First-principles data

Within DFT (PBEsol), Au₂Na₅Ag (space group P-4m2, No. 115) is found to have a polycrystalline shear wave velocity of 1.297 km/s and a θD from elastic constants of 155.8 K.

ordered Sr₃As₀.₅P₁.₅ (space group Cm, No. 8) was studied in hybrid DFT (HSE06) (remark: doubtful: it relaxed to a cell whose proportions differ from the given one's by over 8%), where its polycrystalline shear wave velocity equals 2.040 km/s and its θD from elastic constants equals 213.3 K.

Ag2CdSnSe2S2 (space group Pm) was studied in DFT (LDA), where its polycrystalline shear wave velocity equals 1.499 km/s and its θD from elastic constants equals 173.1 K.

ordered Zn₀.₆Cd₀.₄S₀.₄Te₀.₆ (space group Cm, No. 8) was studied in Stillinger-Weber (force field), where its polycrystalline shear wave velocity equals 2.291 km/s and its θD from elastic constants equals 255.0 K.

Within MACE-MPA-0 (machine-learned potential), ordered SrNiSi₂.₅Ge₀.₅ (space group Amm2, No. 38) is found to have a polycrystalline shear wave velocity of 3.266 km/s and a θD from elastic constants of 414.6 K.

Within PET-OMat-S (machine-learned potential), Nb₁₀FeCo (space group I4/mmm, No. 139) is found to have a polycrystalline shear wave velocity of 1.748 km/s and a θD from elastic constants of 229.7 K.

ordered Ba₁.₅Sr₀.₅AuO₂I (space group Cm, No. 8) was studied in DFT (PBEsol), where its polycrystalline shear wave velocity equals 1.527 km/s, its θD from elastic constants equals 170.8 K and its orientationally averaged effective hole mass (harmonic average) equals 5.000 mₑ.

ZnSiSb₂ (space group Pna2₁, No. 33) was studied in DFT (PBEsol), where its polycrystalline shear wave velocity equals 2.481 km/s and its θD from elastic constants equals 273.7 K.

Sc2AlN3 (space group Pmmm) was studied in DFT (r2SCAN), where its polycrystalline shear wave velocity equals 6.398 km/s and its θD from elastic constants equals 959.6 K.

Y₃Fe₂Zn (space group P4/mmm, No. 123) was studied in DFT (PBEsol) (remark: doubtful: it relaxed to a cell whose proportions differ from the given one's by over 8%), where its polycrystalline shear wave velocity equals 2.138 km/s and its θD from elastic constants equals 263.8 K.

Within PET-OMat-S (machine-learned potential), ordered Ba₀.₂₅Sr₀.₂₅Ca₀.₅NiSi (space group I4mm, No. 107) is found to have a polycrystalline shear wave velocity of 2.556 km/s and a θD from elastic constants of 299.1 K.

BaCdF₄ (space group Cmc2₁, No. 36) was studied in DFT (PBEsol), where its polycrystalline shear wave velocity equals 1.824 km/s and its θD from elastic constants equals 237.1 K.

AgCu₂GaO₄ (space group I-42m, No. 121) was studied in DFT (PBEsol), where its polycrystalline shear wave velocity equals 1.995 km/s and its θD from elastic constants equals 297.8 K.

ordered Cu₃Se₁.₅S₀.₅ (space group R3, No. 146) was studied in MACE-MPA-0 (machine-learned potential), where its polycrystalline shear wave velocity equals 1.788 km/s and its θD from elastic constants equals 232.2 K.

Within DFT (PBEsol), Ga₃BP₄ (space group P-4m2, No. 115) is found to have a polycrystalline shear wave velocity of 3.961 km/s and a θD from elastic constants of 501.2 K.

Na₂TiCrTe₄ (space group P2/m, No. 10) was studied in DFT (PBEsol), where its polycrystalline shear wave velocity equals 1.957 km/s and its θD from elastic constants equals 219.6 K.